Computed values

Calculations on C$_{3}$H$_{5}$N$_{9}$ [No. 2] (biaxial ε$_{∥}$ = +1%, (001) plane) with r²SCAN+D3(BJ) (remark: doubtful) yield a m$_{h}$* (harmonic average over directions) of 5.458 m_0.

Calculations on RbKPb2P2 [P3m1] (on the lattice of RbKPb2As2) with PBEsol yield a m$_{h}$* (harmonic average over directions) of 0.502 m_0.

Calculations on Zn$_{3}$SrBa$_{3}$Cl$_{14}$ [No. 157] with PBEsol (remark: doubtful) yield a m$_{h}$* (harmonic average over directions) of 2.094 m_0.

With SCAN+rVV10, we obtain for CaF2 [Fm-3m] (-3% biaxial strain in the (110) plane) a m$_{h}$* (harmonic average over directions) of 1.842 m_0, a ΔE vs. the undeformed cell of 13.06 meV atom⁻¹ and an average in-plane stress (tensile positive) of -5.504 GPa.